Calculated properties

Interstitial N in Nb in Im-3m (108-site supercell) was studied in DFT-r2SCAN (remark: not checked against measurements), where its energy by which it is favoured over off-centre substitutional N on the Nb site (bulk reservoir for any replaced atom) equals 2.58 eV.